Simulation summary

At the hybrid DFT (HSE06) level, a complex of substitutional Y on the Ge site and substitutional Y on the Ge site in quartz-type GeO<sub>2</sub> (charge -1, spin 1/2, about C1 symmetry, nucleus: Ge with 5 O at 1.78 to 1.93 Å, 1.81 Å from the atom with the most spin) (remark: this charge is never the stable one) shows a nuclear quadrupole coupling constant C<sub>Q</sub> of ⁷³Ge of 34.1 MHz, a quadrupole asymmetry parameter of 0.71, a Voronoi atomic spin population ρ of -0.015 electrons, a s-orbital spin population in the atom's PAW sphere of -0.007 electrons and a N<sub>p</sub>↑ − N<sub>p</sub>↓ in the atom's PAW sphere of -0.014 electrons.